Within DFT-r2SCAN, orthorhombic Cr2 Ge2 Np1 in No. 71 is found to have a net spin moment of 0.00 μB per atom. Within r²SCAN+U, monoclinic B2 Ba2 Co1 O6 in No. 12 is found to have a net spin moment of 0.00 μB per atom. Within DFT-r2SCAN, cubic Cr1 Ge1 Ru1 V1 in No. 216 is found to have a net spin moment of 0.25 μB per atom. Within DFT-r2SCAN, hexagonal C1 Ge1 Mn2 in No. 194 is found to have a net spin moment of 0.00 μB per atom. cubic cesium hexafluorocobaltate(IV) in No. 225 was studied in r²SCAN+U, where its net spin moment equals 0.11 μB per atom. Within DFT-r2SCAN, TiMnRhAl in I-4m2 is found to have a net spin moment of 0.00 μB per atom. monoclinic Ca1 O12 Ra4 U3 in No. 12 was studied in r²SCAN+U, where its net spin moment equals 0.00 μB per atom. hexagonal Fe1 Ga1 Gd3 S7 in No. 173 was studied in DFT-r2SCAN, where its net spin moment equals 0.58 μB per atom. Within r²SCAN+rVV10, monoclinic Na2 Np1 Sr1 Te4 in No. 10 is found to have a net spin moment of 0.00 μB per atom. orthorhombic C8H12MnN2O4S in No. 26 was studied in r²SCAN+rVV10, where its net spin moment equals 0.00 μB per atom. hexagonal Ba3 Hf1 O9 Ru2 in No. 194 was studied in DFT-r2SCAN, where its net spin moment equals 0.00 μB per atom. Within DFT-r2SCAN, WCoRuIr in Pmmm is found to have a net spin moment of 0.00 μB per atom. cubic F12 In1 Mn3 Tl4 in No. 229 was studied in r²SCAN+U, where its net spin moment equals 0.00 μB per atom. orthorhombic Co1 Ni14 Zn1 in No. 38 was studied in DFT-r2SCAN, where its net spin moment equals 0.71 μB per atom. triclinic Co1 O12 Pu3 Rb2 in No. 2 was studied in r²SCAN+U, where its net spin moment equals 0.50 μB per atom. Hf2V3Cr in R-3m was studied in DFT-r2SCAN, where its net spin moment equals 0.33 μB per atom. monoclinic UCl3·6H2O in No. 13 was studied in r²SCAN+rVV10, where its net spin moment equals 0.14 μB per atom. Within DFT-r2SCAN, orthorhombic Na1 O3 Os1 in No. 62 is found to have a net spin moment of 0.00 μB per atom. Within DFT-r2SCAN, trigonal Li1 O9 Pu2 Rb3 in No. 164 is found to have a net spin moment of 0.00 μB per atom. monoclinic Mn1 Pd4 Ti1 in No. 12 was studied in DFT-r2SCAN, where its net spin moment equals 0.00 μB per atom. Within r²SCAN+U, monoclinic F6 K1 Pu1 Rb2 in No. 12 is found to have a net spin moment of 0.50 μB per atom. Within DFT-r2SCAN, tetragonal Al2 Pd9 V1 in No. 123 is found to have a net spin moment of 0.00 μB per atom. tetragonal Ce1 F4 Li1 in No. 88 was studied in r²SCAN+U, where its net spin moment equals 0.17 μB per atom. Within r²SCAN+U, triclinic Ga1 Mg1 Mn2 O6 in No. 1 is found to have a net spin moment of 0.70 μB per atom.